* orthorhombic BaCoGe2 in Cmcm: r²SCAN states at the Fermi level per eV per atom of its element (Ba 5d) 0.28, states at the Fermi level per eV per atom of its element (Co 3d) 0.57, states at the Fermi level per eV per atom of its element (Ge 4s) 0.019, states at the Fermi level per eV per atom of its element (Ge 4p) 0.31
* cubic MnFe3Co4 in Im-3m: r²SCAN bulk modulus 203 GPa
* monoclinic La2NiAuZn in P21/m: r²SCAN reflectance (450 nm) 50 %, reflectance (550 nm) 57 %, reflectance (633 nm) 56 %, reflectance (650 nm) 56 %
* triclinic Fe10OF19 in P1: r2SCAN+U volume 12 Å³ per atom
* tetragonal MgTi2In4 in I4/mmm: r²SCAN net magnetic moment 0.0 μB per atom
* rhombohedral ordered BiSb0.5As0.5 in R-3m: r2SCAN+rVV10 unscreened plasma energy of free electrons 2.85 eV, least unscreened plasma energy over polarisations 2.74 eV, lowest plasmon 5.52 eV, plasmonic quality −ε1/ε2 at 633 nm 6.1, sunlight absorbed by an opaque piece 5 %, daylight through a 10 nm film 18 %
* Sc3MgPt2 in P4/mmm: r²SCAN states at the Fermi level 0.56 per eV per atom
* AuZn5Ga2 in Cm: r²SCAN states at Fermi level with spin-orbit coupling 0.27 per eV per atom